DFT results

substitutional Y on the W site in amorphous W₅₀Si₂₀N₃₀, site average | PBEsol on r²SCAN geometries (remark: not checked against measurements; a learned potential made the glass; some hops end in hardly any well; some hops differ from the host atom's; only 2 sites gave a value; sites were chosen for an easy hop of the host's atom) | activation energy of the vacancy hop relative to W's own (barrier difference less binding) -0.75 eV